Computed values

Na$_{10}$AsPO$_8$Te$_2$ [P$\bar{4}$m2] by MACE-MPA-0+D3(BJ) (machine-learned potential) → bulk modulus 34 GPa
beta-TeO$_3$, Ru replacing Te, sublattice concentration 1/8 by r2SCAN+SOC → net spin moment of the cell 1.991 μB, largest spin moment on one atom 1.251 μB, largest orbital moment on one atom, in size 0.023 μB
Al$_4$MgO$_7$ [C2/c], neutral Al self-interstitial, 48-site supercell by r²SCAN → net spin moment of the cell 1 μB, largest spin moment on one atom 0.091 μB
TlKRb$_2$I$_4$ [P2/m], neutral I vacancy (next to 2 K, 3 Rb and 1 Tl), 32-site supercell by HSE → computed widest gap near the Fermi level 3.106 eV, computed gap between filled and empty levels 0.778 eV, net spin moment of the cell 1 μB, largest spin moment on one atom 0.239 μB
WTi$_2$ [P$\bar{3}$m1], neutral Ti vacancy, 27-site supercell by r²SCAN → largest shift of a host atom 0.218 Å
NbGaO$_4$ [P2/c] by GGA-PBEsol → bulk modulus 204 GPa
Mg$_2$SiO$_4$ [P$\bar{3}$m1], B replacing Si, sublattice concentration 1/6 by GGA-PBEsol → substitution energy 3.9 eV
ZnSiO$_3$ ilmenite, Cd replacing Si, sublattice concentration 1/14 by r²SCAN → net spin moment of the cell 2 μB, largest spin moment on one atom 0.225 μB
SnSi$_7$ [P2$_1$/m] by r²SCAN → density of states within about 0.4 eV of the Fermi level 0.115 states/eV per atom
ilmenite-type TiNiO$_3$, Bi replacing Ti, x_Bi = 25% by GGA-PBEsol (remark: not the ground state) → lattice constant a 5.116 Å, lattice constant c 13.63 Å, mean distance from the doped site to its 6 nearest neighbours 2.345 Å, change in volume per atom 5.200 %
Mn2Fe2Co [Fmmm] by SOGGA → density of states within about 0.2 eV of the Fermi level 1.506 states/eV per atom, spin polarisation near the Fermi level 21.23 %, largest spin moment on one atom 1.964 μB
BeCs$_4$P$_2$ [R$\bar{3}$m], (11$\bar{2}$0) facet, 9.0 Å thick film by r2SCAN+SOC → ionization energy 2.3 eV
ZrSc$_4$N$_5$ [Immm] by GGA-PBEsol → bulk modulus 225 GPa
SrTcO3 [C2/m], In substituting for Tc, 1 in 6 by TM (remark: doubtful: it includes the strain energy of another functional's geometry) → substitution energy 2.5 eV
La$_8$As$_3$Se$_5$ [R$\bar{3}$m], neutral Se vacancy (site 1 of 3), vs. pure elements, 32 atoms/cell by SevenNet-0 (machine-learned potential) → formation energy 4.8 eV
AuPt$_2$Fe [R$\bar{3}$m], (11$\bar{2}$0) facet, 5.5 Å thick film by r²SCAN → work function 4.9 eV
SnGa$_2$Ag$_9$ [P4/mmm], neutral Ag vacancy (site 2 of 4), vs. pure elements, 24 atoms/cell by r²SCAN (remark: doubtful) → formation energy 0.5 eV
Pt$_2$Nb [Immm], Ni replacing Pt, sublattice concentration 1/18 by GGA-PBEsol → substitution energy 0.7 eV
Cd2Be4Se5S [P1] by r²SCAN → formation energy -0.9 eV/atom
MnUO$_4$ [Imma], neutral Mn vacancy, 24-site supercell by GGA-PBEsol → mean outward shift of the defect site's first shell of neighbours 0.158 Å, largest shift of a host atom 0.222 Å
CoHf$_2$Ge$_2$ [P4/mbm], (100) facet, 6.2 Å thick film by HSEsol → density of states within about 0.2 eV of the Fermi level 0.794 states/eV per atom
Ca6NbO8 [I4/mmm], neutral Nb interstitial, 30-atom cell, from the pure elements by r²SCAN → formation energy 4.0 eV
Al$_3$Fe$_4$V [P4/mmm], neutral Fe vacancy (8-fold site), vs. pure elements, 32 atoms/cell by BEEF-vdW (remark: doubtful: it includes the strain energy of another functional's geometry) → formation energy 1.2 eV
W$_2$Ba$_3$O$_9$ [R$\bar{3}$c], Ga replacing W, sublattice concentration 1/4 by PBEsol+SOC → net spin moment of the cell 2.997 μB, largest spin moment on one atom 0.494 μB, largest orbital moment on one atom, in size 0.002 μB
γ′-Ni3Al [Pm-3m], Au substituting for Ni, 1 in 24 by r²SCAN → density of states within about 0.4 eV of the Fermi level 0.604 states/eV per atom, spin polarisation near the Fermi level -51.64 %, net spin moment of the cell 6.627 μB, largest spin moment on one atom 0.407 μB
Al7As6Sb [R3m], neutral As vacancy (site 5 of 6), 42-atom cell by GGA-PBEsol → net spin moment of the cell 1.001 μB, largest spin moment on one atom 0.057 μB
Li$_4$Si$_2$TeSe$_4$S [Cm] by r²SCAN → mean electron effective mass 0.62 m_e
Zr4PtGa [I422], Ta substituting for Zr, 1 in 16 by r2SCAN+SOC → density of states within about 0.4 eV of the Fermi level 0.972 states/eV per atom
Hf$_3$Ge$_2$ [P4/mbm], (101) facet, 8.1 Å thick film by r²SCAN → surface energy 2.2 J/m2
Nb$_2$ZrK$_3$O$_9$ [P$\bar{3}$m1], neutral K vacancy (site 1 of 2), 30-site supercell by HSE → density of states within about 0.4 eV of the Fermi level 0.393 states/eV per atom
ScBaSi [P4/nmm], (100) facet, 11.9 Å thick film by GGA-PBEsol → surface energy 0.9 J/m2
Na$_3$Fr$_2$Br$_5$ [C2/m], (100) facet, 13.2 Å thick film by rMGGAC → electron affinity 0.9 eV